Computed values

formula	space group	system	theory	remark	result
ZnTe	F-43m	As on Zn's site, charge +1, no free-carrier scattering, 1e20 defects/cm³	PBEsol (partly with r²SCAN force constants) + T-matrix and Boltzmann transport	the same calculation in r2SCAN missed its lab check on dopants that give free carriers; the defect's scattering is probably a little low; from a small supercell, whose images affect the defect strongly	κ$_{lat}$ at room temperature with the defect modeled as a pure force-constant perturbation 9.12 W/m·K
monoclinic Ga$_2$O$_3$	-	K incorporated on the Ga sublattice ($\mathrm{K_{Ga}}$), octahedral Ga site, charge -2, no free-carrier scattering, averaged over directions	r²SCAN + T-matrix and Boltzmann transport	this method missed its lab check on dopants that give free carriers; the defect's scattering is probably a little low	lattice thermal conductivity (LTC) with 1 × 10^17 defects/cm^3 at room temperature 18.7 W/m·K; phononic thermal conductivity at room temperature with 1 × 10¹⁸ defects per cubic centimeter 18.7 W/m·K; lattice thermal conductivity κ$_l$ (300 K, 1e19 defects/cm³) 18.0 W/m·K; lattice thermal conductivity (LTC) with 1 × 10^20 defects/cm^3 at room temperature 14.4 W/m·K; lattice thermal conductivity at room temperature for a defect concentration of 1 × 10²¹ cm⁻³ 7.43 W/m·K